First-principles data

According to DD-PBE0 on r²SCAN+rVV10 geometries, perovskite SrTiO3 with 1 Y_Ti and 1 Ta_Ti substitutions in 4 formula units (most favorable arrangement found, P1 symmetry, no external stress) (remark: not checked against measurements) has a theoretical band gap of 4.6 eV. At the GGA-PBEsol level, a vacancy–germanium defect pair (Va_Zr–Ge_Zr) in baddeleyite (ZrO2) (at the global minimum of its migration energy profile) (remark: a rival form or path lies close; not checked against measurements) shows a relaxation volume (charge -4, Fermi level at the valence band top) of 15.6 Å³ and a relaxation volume (charge -4, Fermi level at the conduction band bottom) of 11.8 Å³. According to PBEsol ΔSCF on r²SCAN+rVV10 geometries, an F atom (bonded to Al and Ru of the surface; one of 2 alike) of reacted F2 (split into 2 × F (on Al and Ru)) on pristine RuAl (110) facet (adsorbed at a surface density of 1.00 × 10¹⁴ per cm²) (remark: not checked against measurements; other products may be lower) has a core-level F 1s binding-energy shift (relative to F bonded to F in gaseous F2, after adding the adsorbate-free surface's work function) of -7.77 eV. According to r²SCAN on r²SCAN+rVV10 geometries, a surface Ge atom (bonded to 3 Ge, and to I of the adsorbate; 0.5 Å below the adsorbate-free surface's top heavy atom; one of 2 alike) beside reacted SiH2I2 (split into H2ISi (on Ge) and I (on Ge)) on bare Ge(100), with buckled dimers (p(2×2)) (coverage 0.78 per nm²) (remark: other products may be lower) has a Bader charge of Ge (ground state) of 0.23 e, a Bader charge of Ge (with the core hole, counting its charge) of -0.09 e and a range of the initial-state Ge 3d5/2 shifts over the like atoms (highest less lowest) of 0.07 eV. At the transition-state theory on RPBE//r²SCAN+rVV10 level, the reaction O-H* + HfCl4 → O-HfCl3* + HCl (first ligand exchange) on 4H-SiC(0001), with one OH on each top Si atom (0.98 nm² supercell) (remark: r2SCAN+rVV10 missed its lab check on barriers; on the hexagonally stacked one of this polytype's two terraces) shows a log10 of the rate of crossing the barrier in s⁻¹ (from the gas at 1 Torr, per free site, 400 °C) of -8.1. At the rev-vdW-DF2 level, Al(CH3)3/Mo(321) (remark: this method missed its lab check; some starts fell apart, so it may be short-lived) shows an adsorption energy (negative if bound) of -2.46 eV and a formation energy (against Al(s), CH4(g) and H2(g)) of -0.46 eV. At the r²SCAN level, monoclinic HfO2 (space group P21/c) with 6.25% Ce on the cation sublattice, the dopants stacked plane by plane in adjacent cation planes perpendicular to the c axis of the polar phase (σ = 0, Hf30Ce2O64 supercell) (remark: not checked against measurements) shows an energy relative to the polar Pca21 phase of -44.4 meV per formula unit. At the r²SCAN + harmonic transition-state theory level, an O vacancy near the interface of amorphous SiO2 on amorphous InGaZnO4 (1.3 Å into the amorphous InGaZnO4 from interface 1, total charge +1, reaction: H in the O vacancy → the vacancy + H on a nearby anion) (remark: one path at one site in one model; only H's modes are counted; no tunnelling; not checked against measurements) shows a kinetic isotope effect on the forward rate, hydrogen over deuterium (at 125 °C) of 2.0 and a kinetic isotope effect on the forward rate, hydrogen over deuterium (at 400 °C) of 1.6. According to HSE, As on N's site next to B on Ga's site in wurtzite GaN (P63mc) (in its lowest form at each charge) (remark: not checked against measurements) has a transition level above valence band (+1/0) of 0.65 eV, a pressure coefficient of the transition level's height above the valence band (+1/0) of -4 meV/GPa and a pressure coefficient of the transition level's depth below the conduction band (+1/0) of 42 meV/GPa. According to r²SCAN+rVV10//rev-vdW-DF2, SiHCH3(ads) → SiCH3(ads) + H(ads) on Si-terminated IrSi(011) (axes b < a < c) (remark: not checked against measurements) has a reaction energy (each species adsorbed separately) of -0.06 eV. According to PBE0-D3(BJ), the gas-phase reaction SeH(OEt) → Se + EtOH has a magnitude of the transition state's imaginary frequency of 1510 cm-1, a Se-H distance in the transition state (breaking bond) of 1.591 Å, a Se-O distance in the transition state (breaking bond) of 1.977 Å and a O-H distance in the transition state (forming bond) of 1.304 Å. At the optB88-vdW//rev-vdW-DF2 level, cyclo[CH(SiH2)CHCHCHCH](ads) → cyclo[CH(SiH)CHCHCHCH](ads) + H(ads) over Si-terminated CoSi2 (111) (remark: the same calculation in rev-vdW-DF2 missed its lab check) shows an activation barrier from the adsorbed reactant of 0.10 eV.